DFT results

Compound  System  Functional  Remark  Result
adsorbate-free Cu(111)  surface Cu atom (bonded to 9 Cu, and to N of the adsorbate; 0.2 Å above the adsorbate-free surface's top heavy atom) beside intact adsorbed tBuNH2, surface concentration Γ = 1.14 nm⁻²  RPBE ΔSCF on r2SCAN+rVV10 geometries  its lab check passed, but had no case like this  Cu 2p3/2 binding energy (referenced to the Fermi level, calibrated to one measured line) 932.52 eV; Cu 2p3/2 chemical shift referenced to the substrate's own Cu 2p3/2 line -0.29 eV
clean (111) surface of Cu2O  surface Cu atom (bonded to 2 O; 0.7 Å below the adsorbate-free surface's top heavy atom) beside reacted GaMe3 (split into C2H6Ga (on O) and CH3O (with O from the slab, with no bond to the surface)), surface concentration Γ = 0.81 nm⁻²  PBEsol ΔSCF on r2SCAN+rVV10 geometries  its lab check passed, but had no case like this; another termination may be more stable; the surface is metastable, as it has a lower form; includes a rearrangement of the slab; its calibration, in a metal, may not carry over; other products may be lower; less sure for a transition metal in a compound  Cu 2p3/2 core ionization energy (relative to the vacuum level of the surface with no adsorbate, calibrated using one experimental peak) 937.62 eV